Within MS2, cubic perovskite KMnF3 in Pm-3m is found to have a formation energy from the elements of -2.6 eV per atom.
Within DFT (PBEsol), YPtSb in F-43m is found to have a formation energy from the elements of -1.2 eV per atom.
Within optB86b-vdW, Sn2P2Se6 in P21/c is found to have a formation energy from the elements of -0.3 eV per atom.
Sr3Cu2Sc2O5S2 in I4/mmm was studied in r2SCAN+D4, where its formation energy from the elements equals -2.7 eV per atom.